First-principles data

MgCd3Te4 [Amm2] (ion: Ag, by: interstitial, directions: 1) was studied in r2SCAN+rVV10 (on a learned potential's structures, which DFT didn't relax again where its forces were small, with any size correction from that potential's own relaxations), where its diffusion barrier of interstitial silver along the most favourable path equals 0.17 eV.